Computed values

With LDA, we obtain for the (100) surface of ε-Cu3Sn (space group Pmmn) (4.3 Å film) (remark: doubtful: it includes the strain energy of another functional's geometry) a surface energy of 1.6 J/m2.
Calculations on S substituting for N (site 1 of 2) in Sc2GaN3 (space group Immm) (1 in 15) with PBEsol yield a calculated widest gap near the Fermi level of 0.872 eV and a calculated gap between filled and empty levels of 0.000 eV.
Calculations on the (100) surface of MoP2 (space group C2/m) (11.1 Å film) with LDA yield a density of states within about 0.2 eV of the Fermi level of 0.388 states/eV per atom.
With HSE06@PBE, we obtain for a (110) film of SnPbS2 (about 12 Å thick ({100} on the underlying cubic axes)) an electron affinity of 2.9 eV.